## monoclinic As₈Te₃ (space group C2/m), neutral V_As center (site 4 of 4), supercell of 33 atoms
r2SCAN+D3(BJ) results
remark: doubtful: the average over energy may be far from the value at the Fermi level itself, and can even change the other way
density of states within about 0.4 eV of the Fermi energy: 0.268 states/eV per atom

## hexagonal PdCu₆Zn (space group P6̄m2), Pt_Pd center, 1 of 6 replaced
r2SCAN+rVV10 results
density of states within about 0.4 eV of the Fermi energy: 0.316 states/eV per atom

## tetragonal MoFe₃Ir₁₂ (space group P4/mmm), Ni_Ir center (site 4 of 5), 4.17% Ni substitution
DFT (PBEsol) results
remark: not the ground state
density of states within about 0.4 eV of the Fermi energy: 1.087 states/eV per atom
spin polarization around the Fermi energy: 9.88 %
net spin magnetisation per cell: 18.38 μ_B
largest local spin magnetic moment μ_spin: 2.696 μ_B

## monoclinic Pd₄Ag₂Au (space group C2)
AM05 results
density of states within about 0.4 eV of the Fermi energy: 1.003 states/eV per atom

## orthorhombic Mn₂FePdNi₈ (space group Amm2)
HSE12 results
remark: doubtful: the cells may be in different spin or electronic states, so their differences needn't come from the stated change
density of states within about 0.4 eV of the Fermi energy: 0.227 states/eV per atom
spin polarization around the Fermi energy: -20.14 %
largest local spin magnetic moment μ_spin: 4.088 μ_B

## tetragonal YTaCo₄B₄ (space group P4/mmm)
HSE06 hybrid DFT results
density of states within about 0.4 eV of the Fermi energy: 0.328 states/eV per atom

## zeta′-Au₅Sn
DFT (PBEsol) results
density of states within about 0.4 eV of the Fermi energy: 0.282 states/eV per atom

## SbTe5 (space group P2/m), P substituting for Sb, 1 in 4
DFT-LDA results
remark: doubtful: the cells may differ in a second way, such as a distortion that only some of them made, so their differences needn't come from the stated change
density of states within about 0.4 eV of the Fermi energy: 0.390 states/eV per atom

## orthorhombic VWRhPt (space group Pmmm), Fe_W center, 1 of 8 replaced
DFT (PBEsol) results
density of states within about 0.4 eV of the Fermi energy: 0.672 states/eV per atom
spin polarization around the Fermi energy: -2.01 %
net spin magnetisation per cell: 1.32 μ_B
largest local spin magnetic moment μ_spin: 2.404 μ_B

## Sr2RhPt3Si4 (space group P-4m2), Eu substituting for Sr, 1 in 8
r2SCAN meta-GGA results
density of states within about 0.4 eV of the Fermi energy: 0.576 states/eV per atom
spin polarization around the Fermi energy: 25.35 %
net spin magnetisation per cell: 8.037 μ_B
largest local spin magnetic moment μ_spin: 6.755 μ_B

## Ag2SnSb (space group P21/m), neutral Sn-on-Ag antisite (site 2 of 2), 32-atom cell
r2SCAN+SOC results
density of states within about 0.4 eV of the Fermi energy: 0.365 states/eV per atom

## tetragonal SrAl₃Si (space group I4mm), neutral V_Si center, supercell of 45 atoms
HSE06 hybrid DFT results
density of states within about 0.4 eV of the Fermi energy: 0.290 states/eV per atom

## rhombohedral La₂RhSe (space group R3̄m)
N12 results
density of states within about 0.4 eV of the Fermi energy: 0.598 states/eV per atom

## orthorhombic Sc₃HfCo₄ (space group Pmmm), neutral Sc_Hf center, supercell of 32 atoms
r2SCAN meta-GGA results
density of states within about 0.4 eV of the Fermi energy: 0.417 states/eV per atom
spin polarization around the Fermi energy: 13.86 %
net spin magnetisation per cell: 5.312 μ_B
largest local spin magnetic moment μ_spin: 1.097 μ_B

## trigonal YPdSn (space group P31m)
DFT (PBEsol) results
density of states within about 0.4 eV of the Fermi energy: 0.402 states/eV per atom

## tetragonal Cu₂NiZnTe₄ (space group I4̄2m), P_Te center, 1 of 16 replaced
r2SCAN+SOC results
density of states within about 0.4 eV of the Fermi energy: 0.679 states/eV per atom

## TaCr2 (space group Fd-3m), Mn substituting for Cr, 1 in 16
rMS-RPBEl results
density of states within about 0.4 eV of the Fermi energy: 1.041 states/eV per atom

## tetragonal Zr₃Zn₄Se (space group I4/mcm)
r2SCAN meta-GGA results
density of states within about 0.4 eV of the Fermi energy: 0.475 states/eV per atom

## rhombohedral Ti₃VWC₅ (space group R3m), B_C center (site 4 of 5), 1 of 20 replaced
DFT (PBEsol) results
density of states within about 0.4 eV of the Fermi energy: 0.343 states/eV per atom

## Mg2LaAg (space group F-43m)
SOGGA results
density of states within about 0.4 eV of the Fermi energy: 0.560 states/eV per atom

## orthorhombic Zr₅Rh₂Pt (space group Fmmm)
r2SCAN meta-GGA results
density of states within about 0.4 eV of the Fermi energy: 1.067 states/eV per atom

## YAuSi (space group P63mc), neutral Au vacancy, 24-atom cell
r2SCAN meta-GGA results
density of states within about 0.4 eV of the Fermi energy: 0.367 states/eV per atom

## monoclinic ordered HfTaSe₃.₅Te₀.₅ (space group Pm)
rev-vdW-DF2 results
density of states within about 0.4 eV of the Fermi energy: 0.384 states/eV per atom

## Lu2Ir2O7 (space group Fd-3m)
HSEsol results
density of states within about 0.4 eV of the Fermi energy: 0.356 states/eV per atom

## Ba2Zn3In4Sn (space group P-4m2)
r2SCAN meta-GGA results
density of states within about 0.4 eV of the Fermi energy: 0.370 states/eV per atom

## Au12CuIn3 (space group Amm2), neutral Au vacancy (site 1 of 7), 32-atom cell
DFT (PBEsol) results
density of states within about 0.4 eV of the Fermi energy: 0.320 states/eV per atom

## monoclinic RaIrPtSe₂O₄ (space group C2)
mBEEF results
density of states within about 0.4 eV of the Fermi energy: 0.694 states/eV per atom

## MoP (space group Pnma)
HSEsol results
density of states within about 0.4 eV of the Fermi energy: 0.359 states/eV per atom

## tetragonal La₂Ni₃AuAs₄ (space group P4̄m2), neutral V_As center (site 3 of 3), supercell of 40 atoms
DFT (PBEsol) results
density of states within about 0.4 eV of the Fermi energy: 0.470 states/eV per atom

## Sr2CaCr3Ni3P6 (space group F222)
r2SCAN meta-GGA results
density of states within about 0.4 eV of the Fermi energy: 0.607 states/eV per atom
formation energy referenced to the I4̄m2 phases of SrCrNiP₂ and CaCrNiP₂: 6.534 meV atom⁻¹

## monoclinic Hf₃Ta₄C₇ (space group C2/m), neutral V_Ta center (site 2 of 2), supercell of 42 atoms
DFT (PBEsol) results
density of states within about 0.4 eV of the Fermi energy: 0.218 states/eV per atom

## orthorhombic Pt₅Al (space group Cmmm), Au_Pt center (site 1 of 3), 1 of 30 replaced
EV93 results
density of states within about 0.4 eV of the Fermi energy: 0.709 states/eV per atom